First-principles data

Ti2Mo2Rh (space group I4/mmm) by PBEsol -> ν (Hill average) 0.305, longitudinal wave velocity of the polycrystalline aggregate 6.337 km s⁻¹, transverse wave speed cT in a polycrystalline solid 3.355 km s⁻¹, elastic Debye temperature θD 453.2 K
CaPtSiGe2 (space group I4mm) by AM05 -> average volume per atom 19 Å3/atom
In2Al2Te3S3 (space group Cm) by PBEsol+D3(BJ) (remark: doubtful: it includes the strain energy of another functional's geometry) -> E_f -0.5 eV/atom
Ag2B2SSe3 (space group C2) by LDA -> electron effective mass m* 0.31 m₀
V2RhSi2 (space group P4/mbm) by OFR2 -> D(E) averaged from about 0.2 eV below to about 0.2 eV above EF 0.755 states/eV per atom
Ti2NbCu (space group Fm-3m) by PBEsol -> D(E) averaged from about 0.2 eV below to about 0.2 eV above EF 0.905 states/eV per atom, average electron speed at the Fermi level 2.761 10⁵ m/s, polycrystalline shear modulus in the Voigt-Reuss-Hill approximation 60.68 GPa, isotropic Young's modulus in the Voigt–Reuss–Hill (VRH) scheme 159.9 GPa, second-order elastic constant C11 209.2 GPa, second-order elastic constant C12 114.2 GPa
RbMgAuTe2 (space group Cmme) by r2SCAN (remark: without LO-TO splitting) -> highest optical phonon frequency at Γ 286 cm⁻¹
SnSb3 (space group R-3m) by PBEsol -> theoretical band gap Eg 0.0 eV
Ga2Al3P3As2 (space group R3m), -1% biaxial strain parallel to (0001) by r2SCAN -> εs 11
Cu2In2STe2Se (space group P1) by r2SCAN -> avg. distance from Te to its 4 NNs 2.700 Å
HfZr2SiO8 (space group P-42m) by RS-DDH -> theoretical band gap Eg 6.0 eV
TiSnO4 (space group I-4m2), 1/1 superlattice by r2SCAN -> average volume per atom 13 Å3/atom
VFeF6 (space group R-3), +2% biaxial strain parallel to (0001) by MACE-MPA-0 (machine-learned potential) (remark: without LO-TO splitting) -> highest optical phonon frequency at Γ 507 cm⁻¹
TaPtCu4 (space group F-43m) by EAM (force field) -> average volume per atom 13 Å3/atom
Hf2SiO (space group P63/mmc), +1.5% biaxial strain parallel to (0001) by SG4 -> E_strain 3.737 meV/atom, ⟨σ∥⟩ (tension positive) 2.607 GPa
Ca3ZnN2O (space group P4/mmm) by MACE-MPA-0+D3(BJ) (machine-learned potential) -> min. optical phonon freq. at Γ (imag. as negative) 116.2 cm⁻¹